Calculated properties

When Mg7Li (space group No. 187) is calculated with HSE06, the calculated VBM–CBM gap is 0.00 eV.